Relaxed structures from a DFT study of SiH4 adsorbed on Si-terminated TaSi2(10-12) precovered with 17.7 Ta per nm²

They can include metastable forms and reference structures, such as a clean host or a free molecule. Learned potentials proposed many of the starting structures, and made any amorphous part.

A slab (H4Si61Ta54), relaxed in rev-vdW-DF2 with the first 45 atoms held:
119
Lattice="14.3049 0 0 -4.6427 10.6756 0 0 0 27.5" pbc="T T F"
Si 10.787 1.638 6
Si 6.519 2.264 6.038
Si -0.298 5.197 6
Si 9.74 5.822 6.038
Si 2.923 8.755 6
Si -1.344 9.381 6.038
Si 13.721 0.529 6.488
Si 2.636 4.087 6.488
Si 5.857 7.646 6.488
Ta 8.317 0.564 6.88
Si 4.068 1.101 6.86
Ta 11.538 4.123 6.88
Si 7.289 4.66 6.86
Ta 0.454 7.681 6.88
Si 10.509 8.218 6.86
Ta 0.257 3.004 7.31
Ta 3.478 6.563 7.31
Ta 6.698 10.121 7.31
Ta 1.67 0.107 7.74
Ta 4.891 3.665 7.74
Ta 8.112 7.224 7.74
Si 9.069 3.049 7.759
Si -2.015 6.607 7.759
Si 1.205 10.166 7.759
Si 12.182 1.921 8.132
Si 1.098 5.48 8.132
Si 4.319 9.038 8.132
Si 6.761 2.045 8.581
Si 2.493 2.671 8.62
Si 9.981 5.604 8.581
Si 5.714 6.229 8.62
Si -1.103 9.162 8.581
Si 8.935 9.788 8.62
Si 9.695 0.936 9.069
Si -1.389 4.494 9.069
Si 1.831 8.053 9.069
Si 0.042 1.508 9.442
Si 3.263 5.067 9.442
Si 6.483 8.625 9.442
Ta 4.291 0.971 9.461
Ta 7.512 4.53 9.461
Ta 10.733 8.088 9.461
Ta 10.536 3.411 9.891
Ta -0.548 6.97 9.891
Ta 2.672 10.528 9.891
Ta 11.947 0.489 10.341
Ta 0.86 4.045 10.342
Si 8.253 7.002 10.345
Ta 4.089 7.618 10.324
Si 5.032 3.443 10.369
Si -2.834 10.565 10.362
Si 8.144 2.329 10.728
Si 11.369 5.886 10.693
Si 0.309 9.453 10.687
Si 1.721 6.595 11.145
Si 2.729 2.434 11.213
Si 12.8 2.994 11.205
Si 5.945 5.988 11.18
Si 9.188 9.556 11.183
Si 4.913 10.162 11.196
Si 8.903 4.846 11.619
Si -2.172 8.393 11.611
Si 5.679 1.316 11.671
Si 10.282 1.934 12.033
Si -0.817 5.515 12.015
Si 2.443 9.054 11.997
Ta 3.481 4.913 12.102
Ta 6.713 8.466 12.06
Ta 0.317 1.358 12.178
Ta 3.377 0.186 12.414
Ta 6.56 3.78 12.438
Ta 9.767 7.307 12.417
Ta 0.115 7.948 12.749
Ta 7.944 0.854 12.848
Ta 11.181 4.421 12.796
Si 1.027 3.988 12.949
Si 12.016 0.25 12.973
Si 4.203 7.382 12.953
Si 6.821 6.242 13.514
Si 10.004 9.68 13.531
Si 3.328 2.705 13.671
Si 12.794 2.795 13.822
Si 1.956 6.566 13.78
Si 5.111 9.999 13.844
Ta 8.909 4.882 14.248
Ta -2.11 8.372 14.24
Ta 5.517 1.397 14.336
Ta -0.685 5.45 14.543
Ta 2.61 9.082 14.524
Ta 10.409 1.839 14.591
Si 7.622 2.802 14.644
Si 10.899 6.325 14.65
Si -0.045 9.774 14.596
Ta 2.07 0.48 14.811
Ta 5.02 4.474 14.812
Ta 8.337 7.952 14.872
Ta 13.324 0.608 15.131
Ta 5.489 7.839 15.131
Ta 0.585 2.774 15.19
Ta 2.272 4.655 15.284
Ta 8.258 0.637 15.899
Ta 11.511 4.125 15.875
Ta 0.516 7.604 15.925
Ta 6.583 10.07 16.04
Ta 3.303 6.858 16.14
Ta 7.094 5.565 16.191
Ta -3.924 9.072 16.228
Ta 3.649 2.203 16.342
Ta 9.007 3.366 16.732
Ta -2 6.857 16.736
Ta 1.222 10.422 16.819
Ta 6.315 2.646 16.942
Ta 9.611 6.136 16.901
Ta -1.398 9.65 16.908
H 3.377 2.309 18.216
Si 4.724 1.282 18.558
H 1.16 10.578 18.707
H 5.831 2.576 18.819
H 4.326 1.176 19.992

A slab (H4Si61Ta54), relaxed in rev-vdW-DF2 with the first 45 atoms held:
119
Lattice="14.3049 0 0 -4.6427 10.6756 0 0 0 27.5" pbc="T T F"
Si 10.787 1.638 6
Si 6.519 2.264 6.038
Si -0.298 5.197 6
Si 9.74 5.822 6.038
Si 2.923 8.755 6
Si -1.344 9.381 6.038
Si 13.721 0.529 6.488
Si 2.636 4.087 6.488
Si 5.857 7.646 6.488
Ta 8.317 0.564 6.88
Si 4.068 1.101 6.86
Ta 11.538 4.123 6.88
Si 7.289 4.66 6.86
Ta 0.454 7.681 6.88
Si 10.509 8.218 6.86
Ta 0.257 3.004 7.31
Ta 3.478 6.563 7.31
Ta 6.698 10.121 7.31
Ta 1.67 0.107 7.74
Ta 4.891 3.665 7.74
Ta 8.112 7.224 7.74
Si 9.069 3.049 7.759
Si -2.015 6.607 7.759
Si 1.205 10.166 7.759
Si 12.182 1.921 8.132
Si 1.098 5.48 8.132
Si 4.319 9.038 8.132
Si 6.761 2.045 8.581
Si 2.493 2.671 8.62
Si 9.981 5.604 8.581
Si 5.714 6.229 8.62
Si -1.103 9.162 8.581
Si 8.935 9.788 8.62
Si 9.695 0.936 9.069
Si -1.389 4.494 9.069
Si 1.831 8.053 9.069
Si 0.042 1.508 9.442
Si 3.263 5.067 9.442
Si 6.483 8.625 9.442
Ta 4.291 0.971 9.461
Ta 7.512 4.53 9.461
Ta 10.733 8.088 9.461
Ta 10.536 3.411 9.891
Ta -0.548 6.97 9.891
Ta 2.672 10.528 9.891
Ta 11.956 0.485 10.348
Ta 0.863 4.04 10.339
Ta 4.084 7.614 10.297
Si 5.027 3.439 10.364
Si 8.281 7.003 10.38
Si -2.833 10.559 10.354
Si 8.151 2.33 10.725
Si 11.346 5.886 10.725
Si 0.294 9.455 10.688
Si 1.73 6.572 11.127
Si 2.74 2.439 11.227
Si 12.797 2.996 11.211
Si 5.95 5.991 11.183
Si 9.186 9.542 11.208
Si 4.917 10.168 11.179
Si -2.169 8.388 11.604
Si 5.661 1.306 11.652
Si 8.9 4.859 11.675
Si 10.287 1.914 12.017
Si -0.822 5.506 12.012
Ta 6.693 8.464 12.044
Si 2.44 9.047 11.97
Ta 3.504 4.91 12.112
Ta 0.338 1.375 12.166
Ta 3.342 0.17 12.436
Ta 6.557 3.774 12.423
Ta 9.774 7.331 12.538
Ta 0.151 7.925 12.733
Ta 7.93 0.823 12.809
Ta 11.176 4.394 12.827
Si 1.066 4.004 12.945
Si 4.206 7.429 12.873
Si 12.047 0.159 13.012
Si 6.768 6.267 13.549
Si -4.113 9.777 13.491
Si 3.282 2.7 13.732
Si 12.84 2.755 13.789
Si 2.023 6.579 13.808
Si 5.121 10.03 13.839
Ta -2.045 8.248 14.197
Ta 5.521 1.405 14.287
Ta 8.805 4.936 14.377
Ta -0.647 5.405 14.535
Ta 2.56 9.117 14.507
Ta 10.442 1.823 14.569
Si 7.684 2.728 14.584
Si -0.071 9.761 14.558
Si 10.966 6.197 14.707
Ta 8.023 8.361 14.733
Ta 5.128 4.39 14.796
Ta 2.21 0.466 14.975
Ta 13.352 0.584 15.146
Ta 5.339 7.877 15.112
Ta 0.642 2.778 15.166
Ta 2.342 4.681 15.309
Ta 8.207 0.574 15.92
Ta 11.635 3.98 15.887
Ta 0.532 7.597 15.906
Ta 10.367 8.789 16.008
Ta 6.425 10.193 16.175
Ta 3.785 2.283 16.34
Ta 6.995 5.905 16.31
Ta 3.179 7.024 16.299
Ta 9.08 3.213 16.735
Ta 1.002 10.65 16.683
Ta -1.938 6.642 16.764
Ta 6.371 2.851 16.873
Ta 9.624 5.992 16.924
Ta -1.479 9.4 16.906
H 6.353 4.739 17.887
H 7.926 6.404 18.044
H 7.879 2.845 18.346
Si 8 4.652 18.552
H 7.549 4.763 19.971

A slab (H4Si61Ta54), relaxed in rev-vdW-DF2 with the first 45 atoms held:
119
Lattice="14.3049 0 0 -4.6427 10.6756 0 0 0 27.5" pbc="T T F"
Si 10.787 1.638 6
Si 6.519 2.264 6.038
Si -0.298 5.197 6
Si 9.74 5.822 6.038
Si 2.923 8.755 6
Si -1.344 9.381 6.038
Si 13.721 0.529 6.488
Si 2.636 4.087 6.488
Si 5.857 7.646 6.488
Ta 8.317 0.564 6.88
Si 4.068 1.101 6.86
Ta 11.538 4.123 6.88
Si 7.289 4.66 6.86
Ta 0.454 7.681 6.88
Si 10.509 8.218 6.86
Ta 0.257 3.004 7.31
Ta 3.478 6.563 7.31
Ta 6.698 10.121 7.31
Ta 1.67 0.107 7.74
Ta 4.891 3.665 7.74
Ta 8.112 7.224 7.74
Si 9.069 3.049 7.759
Si -2.015 6.607 7.759
Si 1.205 10.166 7.759
Si 12.182 1.921 8.132
Si 1.098 5.48 8.132
Si 4.319 9.038 8.132
Si 6.761 2.045 8.581
Si 2.493 2.671 8.62
Si 9.981 5.604 8.581
Si 5.714 6.229 8.62
Si -1.103 9.162 8.581
Si 8.935 9.788 8.62
Si 9.695 0.936 9.069
Si -1.389 4.494 9.069
Si 1.831 8.053 9.069
Si 0.042 1.508 9.442
Si 3.263 5.067 9.442
Si 6.483 8.625 9.442
Ta 4.291 0.971 9.461
Ta 7.512 4.53 9.461
Ta 10.733 8.088 9.461
Ta 10.536 3.411 9.891
Ta -0.548 6.97 9.891
Ta 2.672 10.528 9.891
Ta 11.948 0.491 10.338
Ta 0.86 4.045 10.344
Si 8.256 6.999 10.344
Ta 4.09 7.615 10.322
Si 5.034 3.442 10.373
Si -2.834 10.563 10.358
Si 8.146 2.33 10.731
Si 11.362 5.886 10.701
Si 0.305 9.449 10.686
Si 1.72 6.592 11.144
Si 2.734 2.44 11.214
Si 12.801 2.995 11.206
Si 5.95 5.987 11.182
Si 9.189 9.557 11.18
Si 4.913 10.16 11.19
Si 8.896 4.842 11.633
Si -2.18 8.394 11.621
Si 5.684 1.317 11.675
Si 10.29 1.928 12.037
Si -0.826 5.513 12.015
Si 2.442 9.049 11.98
Ta 3.491 4.915 12.106
Ta 6.711 8.471 12.056
Ta 0.326 1.362 12.172
Ta 3.375 0.188 12.4
Ta 6.555 3.778 12.449
Ta 9.762 7.306 12.421
Ta 7.95 0.844 12.845
Ta 11.176 4.405 12.798
Ta 0.109 7.946 12.751
Si 12.04 0.246 12.963
Si 1.043 3.998 12.951
Si 4.215 7.375 12.958
Si 6.826 6.264 13.524
Si 9.999 9.687 13.524
Si 3.31 2.717 13.702
Si 12.825 2.814 13.836
Si 1.961 6.581 13.764
Si 5.159 10.019 13.837
Ta 8.877 4.892 14.279
Ta -2.13 8.384 14.262
Ta 5.512 1.415 14.351
Ta -0.681 5.437 14.542
Ta 2.622 9.099 14.493
Ta 10.461 1.85 14.607
Si 10.918 6.299 14.617
Si -0.048 9.781 14.569
Si 7.65 2.762 14.653
Ta 2.074 0.476 14.791
Ta 5.051 4.496 14.819
Ta 8.331 8.016 14.869
Ta 13.32 0.611 15.131
Ta 5.49 7.877 15.129
Ta 0.641 2.772 15.19
Ta 2.281 4.697 15.295
Ta 8.346 0.595 15.892
Ta 11.509 4.131 15.89
Ta 0.511 7.589 15.902
Ta 3.287 6.918 16.14
Ta 6.596 10.086 16.11
Ta 7.088 5.67 16.219
Ta 3.615 2.265 16.34
Ta -3.92 9.129 16.252
Ta -2.012 6.896 16.713
Ta 1.27 10.353 16.738
Ta 8.928 3.402 16.788
Ta 6.339 2.522 16.918
Ta 9.622 6.176 16.879
Ta -1.335 9.758 16.917
H 4.537 2.746 18.046
H 7.731 2.913 18.25
H 0.198 9.833 18.349
Si 4.585 1.034 18.48
H 4.509 1.173 19.965
